In the lab, CuAlO(AsO4) (P21/c) shows a refractive index of 1.718 (at 589 nm, middle principal value).
Task: estimate the HSE06 result for monoclinic CuAlO(AsO4) (space group P2_1/c).
Answer: optical permittivity ε_opt 2.88, refractive index (RI) 1.70, Δn 0.091, below-gap reflectance 0.067 and α_el 9.56 Å³ per formula unit

Task: estimate the r2SCAN result for monoclinic ordered AgAlTe1.5Se0.5 (space group C2).
Answer: temperature derivative of the valence band maximum energy at 300 K without thermal expansion 0.01 meV/K, VBM ZPR (fixed lattice) 21 meV and valence band edge shift at 300 K (fixed lattice) 16 meV

Task: estimate the r²SCAN + spin-orbit coupling result for electrons in Sr4ZnRe2O12 (space group R-3m).
Answer: thermoelectric power (TEP) at 900 K with doping of 1e+18 per cubic centimetre -820 uV/K, thermoelectric power (TEP) at 900 K with doping of 1e+19 per cubic centimetre -621 uV/K, thermoelectric power (TEP) at 900 K with doping of 1e+20 per cubic centimetre -423 uV/K and thermoelectric power (TEP) at 900 K with doping of 1e+21 per cubic centimetre -224 uV/K

Q: What does r²SCAN+U give for orthorhombic MnOF (space group Imma) (at 600 K)?
A: The lattice thermal conductivity is 4.8 W m⁻¹ K⁻¹, the κ_lat without phonon-isotope scattering is 4.8 W m⁻¹ K⁻¹, the lattice thermal conductivity at a crystallite size of 100 nm is 4.0 W m⁻¹ K⁻¹, the phonon thermal diffusivity is 1.5 mm²/s, the C_V per unit volume is 3.10 MJ/(m³ K) and the C_v-weighted anharmonic phonon linewidth as % of frequency is 7.1.

Q: What does r2SCAN give for rhombohedral ScInSeS (space group R3m) (remark: signs depend on the cell's orientation)?
A: The electronic EO coefficient r33^el is 2.47 pm/V, the electronic EO coefficient r22^el is -1.00 pm/V, the electronic EO coefficient r13^el is -0.22 pm/V and the electronic EO coefficient r51^el is -0.21 pm/V.

Q: What does r²SCAN and HSE06 give for double perovskite NaGdMgWO6?
A: The maximum TSM electromechanical coupling k² is 2.7 %, the highest transverse thin-film piezoelectric coefficient e_31,f is 0.42 C/m2 and the maximum energy harvesting figure of merit is 1.1 GPa.

Q: What does r2SCAN give for monoclinic NaAl(PO4)F (space group C2/c)?
A: The average on-site force constant of Na is 75 N/m, the average on-site force constant of Al is 336 N/m, the average on-site force constant of P is 1033 N/m, the average on-site force constant of O is 367 N/m and the average on-site force constant of F is 195 N/m.

Q: What does r2SCAN give for orthorhombic Mn3C (space group Pnma)?
A: The average vibrational frequency of the manganese atoms is 216 cm⁻¹ and the average vibrational frequency of the carbon atoms is 434 cm⁻¹.

Q: What does r²SCAN+rVV10 give for orthorhombic SrCaCdP2 (space group Cmc2_1)?
A: The average vibrational frequency of the strontium atoms is 107 cm⁻¹, the average vibrational frequency of the calcium atoms is 187 cm⁻¹, the average vibrational frequency of the cadmium atoms is 106 cm⁻¹ and the average vibrational frequency of the phosphorus atoms is 231 cm⁻¹.

Task: estimate the r2SCAN result for monoclinic In4P6N12S (space group Cm) (remark: without LO-TO splitting).
Answer: highest optical phonon frequency at Γ 1259 cm⁻¹

Task: estimate the r²SCAN + spin-orbit coupling result for electrons in BaZrSi3O9 (space group P-6c2).
Answer: thermoelectric power (TEP) at 300 K with doping of 1e+18 per cubic centimetre -687 uV/K, thermoelectric power (TEP) at 300 K with doping of 1e+19 per cubic centimetre -489 uV/K, thermoelectric power (TEP) at 300 K with doping of 1e+20 per cubic centimetre -292 uV/K and thermoelectric power (TEP) at 300 K with doping of 1e+21 per cubic centimetre -98 uV/K

Q: What does r²SCAN+rVV10 give for orthorhombic Rb3PS4 (space group Pnma) (at 300 K)?
A: The lattice thermal conductivity is 0.40 W m⁻¹ K⁻¹, the κ_lat without phonon-isotope scattering is 0.40 W m⁻¹ K⁻¹, the lattice thermal conductivity at a crystallite size of 100 nm is 0.37 W m⁻¹ K⁻¹, the phonon thermal diffusivity is 0.31 mm²/s, the C_V per unit volume is 1.29 MJ/(m³ K) and the C_v-weighted anharmonic phonon linewidth as % of frequency is 5.7.

Task: estimate the r2SCAN result for orthorhombic SrCuScSe3 (space group Cmcm) (at 300 K).
Answer: cubic force at classical thermal amplitudes (% of harmonic) 22, four-phonon percentage of the total scattering rate of heat-carrying phonons 12 and off-diagonal contribution to lattice thermal conductivity in percent 9

Task: estimate the r²SCAN+rVV10 result for Ba2YInTe5 (space group Cmc21).
Answer: RMS atomic displacement (Ba, a axis, 298 K) 0.106 Å, square root of the b-axis mean-square displacement of Ba at 298 K 0.128 Å, rms displacement of Ba along c at 298 K 0.128 Å, RMS atomic displacement (Y, a axis, 298 K) 0.103 Å, square root of the b-axis mean-square displacement of Y at 298 K 0.116 Å and rms displacement of Y along c at 298 K 0.113 Å

Q: What does r²SCAN+rVV10 give for triclinic Fe(C3H6O)2(SCN)2 (space group P-1)?
A: The average on-site force constant of N is 617 N/m, the average on-site force constant of H is 222 N/m, the average on-site force constant of Fe is 126 N/m, the average on-site force constant of C is 809 N/m, the average on-site force constant of O is 455 N/m and the average on-site force constant of S is 220 N/m.

Q: What does r²SCAN + spin-orbit coupling give for p-type transport in cubic Rb2TeI6 (remark: The undoped crystal's own electrons and holes change the coefficient by 10 μV/K or more up to 10¹⁸ per cm³ at 900 K, and the second set's often at heavier doping and lower temperature too. Those values hang on the gap, and on giving electrons and holes the same relaxation time. r2SCAN usually makes a gap too narrow. HSE06 gives these bands a gap of 1.51 eV)?
A: The thermoelectric power (TEP) at 900 K with doping of 1e+18 per cubic centimetre is 586 uV/K, the thermoelectric power (TEP) at 900 K with doping of 1e+19 per cubic centimetre is 553 uV/K, the thermoelectric power (TEP) at 900 K with doping of 1e+20 per cubic centimetre is 357 uV/K and the thermoelectric power (TEP) at 900 K with doping of 1e+21 per cubic centimetre is 159 uV/K.